DFT (r2SCAN) run on Ba3Sr5Bi8O20 (Pm) finished: E_form = -2.14 eV/atom